Calculated properties

rev-vdW-DF2 predicts that C2H5 on the mixed nickel/silicon-terminated NiSi (111) surface has a d(C_ads–Si_surf), shortest of 1.91 Å, a C–H bond distance in the adsorbate of 1.10 Å and a d_C–C of the adsorbed species of 1.53 Å. rev-vdW-DF2 gives Ti(CH2)(CH3)Cp2 adsorbed on Si-terminated C54-TiSi2(111) a d(C_ads–Si_surf), shortest of 1.87 Å, a d(C_ads–Ti_surf), shortest of 2.47 Å, a maximum Ti-C bond length within the adsorbate of 2.43 Å and a largest C-C bond length inside the adsorbate of 1.42 Å.